DFT results

DFT (PBEsol) run on GaCoFeV in F-43m, (001) plane strained biaxially by +1.6%, remaining dimensions unchanged (remark: without LO-TO splitting) finished: highest Γ-point phonon frequency = 244 cm-1
vdW-DF3-opt2 run on SiC2N4 in Pn-3m (remark: without LO-TO splitting) finished: highest Γ-point phonon frequency = 2437 cm-1
SG4 run on AlGa2P2As in P-3m1 (remark: without LO-TO splitting) finished: highest Γ-point phonon frequency = 285 cm-1
MACE-MPA-0 (machine-learned potential) run on CaB2SiO6 in R-3 (remark: without LO-TO splitting) finished: highest Γ-point phonon frequency = 1206 cm-1
PBEsol+U run on ZnCdMg2O4 in P-42m (remark: without LO-TO splitting) finished: highest Γ-point phonon frequency = 519 cm-1
DFT (r2SCAN) run on Mg2YSi2 in P4/mmm, +0.8% biaxial strain in the (001) plane (remark: without LO-TO splitting) finished: highest Γ-point phonon frequency = 484 cm-1
DFT (LDA) run on KSiH3 (silylpotassium) in P21/m (remark: without LO-TO splitting) finished: highest Γ-point phonon frequency = 1847 cm-1
DFT (PBEsol) run on GaPd2La2As in P-6m2 (remark: without LO-TO splitting) finished: highest Γ-point phonon frequency = 212 cm-1
DFT (PBEsol) run on ZrZn5Ga in P4/mmm (remark: without LO-TO splitting) finished: highest Γ-point phonon frequency = 222 cm-1
DFT (r2SCAN) run on NbMo2 in Fmmm (remark: without LO-TO splitting) finished: highest Γ-point phonon frequency = 237 cm-1
DFT (r2SCAN) run on Al2RuY in Cmcm, with the lattice vectors of YCoAl2 (remark: without LO-TO splitting) finished: highest Γ-point phonon frequency = 371 cm-1
DFT (r2SCAN) run on CuMgO2 in Cmme, [010] axis strained uniaxially by +3% (remark: without LO-TO splitting) finished: highest Γ-point phonon frequency = 539 cm-1